{"compound": "antifluorite K2Po (111)", "system": "4.8 Å film", "method": "DFT-PBEsol", "electron affinity χ [eV]": 1.7}
{"compound": "SrPb2Te3 (11-20)", "space_group": "#164", "system": "11.5 Å film", "method": "hybrid DFT (HSE06)", "surface energy γ [J/m^2]": 0.4}
{"compound": "Nb4Pt (110)", "space_group": "#12", "system": "13.0 Å film", "method": "PET-OMat-S (machine-learned potential)", "surface energy γ [J/m^2]": 2.1}
{"compound": "HfTeSe4", "space_group": "#12", "system": "ultrathin sheet, 2 layers", "method": "HSE06+D3", "remark": "doubtful: the k-points may have missed a band edge, or a crossing of bands", "calculated E_gap [eV]": 1.4}
{"compound": "MnFeSi", "space_group": "#156", "system": "neutral vacancy on the Fe sublattice (VFe) (next to 2 Mn and 6 Si), 36-atom cell", "method": "DFT-PBEsol", "remark": "not the ground state", "net μ_spin per cell [μB]": 10.06, "largest single-site spin moment (m_max) [μB]": 2.133}
{"compound": "CdFe2O4", "space_group": "#141", "method": "DFT-PBEsol", "calculated ε(lowest unoccupied) − ε(highest occupied) [eV]": 0.000}
{"compound": "AgCoF4", "space_group": "Cmmm", "system": "(010) surface, 3.6 Å film", "method": "PBEsol+U", "remark": "not the ground state; doubtful: it includes the strain energy of another functional's geometry", "surface energy γ [J/m^2]": 0.3}
{"compound": "IrN2", "space_group": "#14", "system": "B-for-N substitution (BN) (site 1 of 2), 1 in 24", "method": "DFT (LDA)", "calculated ε(lowest unoccupied) − ε(highest occupied) [eV]": 0.000}
{"compound": "Cu2HgSiTe4", "space_group": "#31", "method": "hybrid DFT (HSE06)", "E_form [eV atom⁻¹]": -0.2}
{"compound": "WTi3O8", "space_group": "#71", "method": "DFT-PBEsol", "calculated E_gap [eV]": 0.0}
{"compound": "Mn3Co2", "system": "(001)-oriented film, about 9 Å thick ({11-21} on the underlying hexagonal axes), with Ir for the outermost Co", "method": "BEEF-vdW", "remark": "doubtful", "work function Φ [eV]": 4.9}
{"compound": "AuGa", "space_group": "P63/mmc", "system": "(11-20) surface, 7.7 Å film", "method": "hybrid DFT (HSE06)", "mean density of states in a window of roughly ±0.2 eV centred on E_F [states/eV per atom]": 0.295}